First-principles data

Calculations on orthorhombic Cr1 Mn1 Zr1 (Imma) with r²SCAN yield a relative change in magnetic moment per unit volumetric strain, (dM/M)/(dV/V) of 1.52 and an incompressibility K of 84.9 GPa.